BiCuOSe in P4/nmm | AM05 | lattice parameter along the a axis 3.899 Å | c-axis lattice parameter 8.915 Å; vs measured: a = 3.921, c = 8.913 Å (298 K)